Calculated properties

Q: What does Boltzmann equation in r²SCAN give for TlTiSbO6 [P312]?
A: The share of the lattice thermal conductivity that is tunnelling between modes at 300 K by the Boltzmann equation in r2SCAN is 4.07 %, the ratio of the best direction's lattice thermal conductivity to the worst's at 300 K by the Boltzmann equation in r2SCAN is 1.10, the lattice thermal conductivity in r2SCAN at 300 K in the worst direction is 6.08 W/(m K), the mean width of the phonons, as a share of their frequency, at 300 K by the Boltzmann equation in r2SCAN is 1.83 % and the mean lattice thermal conductivity at 300 K by the Boltzmann equation in r2SCAN is 6.47 W/(m K).

Q: What does Boltzmann equation in r²SCAN give for SrZn2BeO4 [I-42m]?
A: The share of the lattice thermal conductivity that is tunnelling between modes at 300 K by the Boltzmann equation in r2SCAN is 4.76 %, the ratio of the best direction's lattice thermal conductivity to the worst's at 300 K by the Boltzmann equation in r2SCAN is 1.59, the lattice thermal conductivity in its worst direction at 300 K by the Boltzmann equation in r2SCAN is 5.21 W/(m K), the mean width of the phonons, as a share of their frequency, at 300 K by the Boltzmann equation in r2SCAN is 1.96 %, the mean lattice thermal conductivity at 300 K by the Boltzmann equation in r2SCAN is 7.27 W/(m K) and the mean lattice thermal conductivity in r2SCAN at 300 K in grains of 20 nm is 3.32 W/(m K).